{"compound": "trigonal titanium silver carbide Ti2Ag3C", "space_group": "P-3m1", "method": "DFT (r2SCAN)", "formation energy ΔEcp relative to the most competing phases [meV/atom]": 23, "density of states at the Fermi level [per eV per atom]": 0.50}
{"compound": "CuAg5", "space_group": "P4/mmm", "method": "DFT (r2SCAN)", "ΔEf [eV per atom]": 0.04}
{"compound": "monoclinic Ge1 O4 Si1", "space_group": "C2/c", "system": "compare: mixture", "method": "DFT-PBEsol", "GGA-PBEsol atomic volume [A^3/atom]": 12.28, "energy of formation ΔEf (GGA-PBEsol) [eV per atom]": -2.223}
{"compound": "cubic thorium palladium germanide Th2Pd6Ge", "space_group": "Fm-3m", "method": "DFT (r2SCAN)", "magnetic moment [μB per atom]": 0.00}